First-principles data

Ge3Pb2C3 (space group Fmm2, No. 42) by r²SCAN => density of states within about 0.2 eV of the Fermi level 0.019 states/eV per atom
In4NAs3 (space group Amm2) by r²SCAN => volume 24.8 Å³/atom
tin silicide Sn9Si (space group R3m, No. 160) by GFN1-xTB (tight binding) => lowest optical phonon at the zone centre (negative if imaginary) 19.77 cm⁻¹
Tl2ZnGeS4 (space group I-42m, No. 121), fixed Tl2CdGeS4 cell by evGW0@PBEsol => calculated smallest direct gap 1.840 eV
PdGeS2Se (space group C2/m, No. 12) by rVV10 => electron effective mass 0.35 m_e
SrCaI3Br (space group C2/m) by HSE06+D3 => highest zone-centre vibration of the computed cell 194.2 cm⁻¹, energy of mixing from SrCaI4 and SrCaBr4 in the P2/m structure 1.503 meV/atom
Nb3VSi2C2 (space group P3m1, No. 156) by MS-B86bl (remark: doubtful: it includes the strain energy of another functional's geometry) => formation energy -0.54 eV/atom
hafnium tantalum vanadium nitride Hf2TaV3N6 (space group R32, No. 155) by r²SCAN-L => calculated band gap 0.00 eV